Simulation summary

compound	symmetry	method	result
KCa₆O₆(O₂)	P-1	r2SCAN meta-GGA	density 3.00 g/cc; E_hull (compound itself excluded from the hull) 40 meV per atom; E_coh 5.13 eV/atom
wurtzite BeO	P6₃mc	r²SCAN+rVV10	net magnetic moment μ 0.00 Bohr magnetons per atom
Ag₄SbTe	R3m	r²SCAN+rVV10	volume 22.9 Å³/atom
Hf₂AlN MAX phase	P6₃/mmc	r²SCAN+rVV10	shear modulus μ 122 GPa; tensile modulus 295 GPa